LaPt2ZnGa (space group I-4m2)
functional: r²SCAN
D(EF): 0.53 per eV per atom

ThIr5 (space group P6/mmm)
functional: r²SCAN
D(EF): 0.99 per eV per atom

Mg4RhPt3 (space group P4/mmm)
functional: r²SCAN
D(EF): 0.28 per eV per atom

Ba3AuN (space group P21/m)
functional: r2SCAN+rVV10
D(EF): 0.50 per eV per atom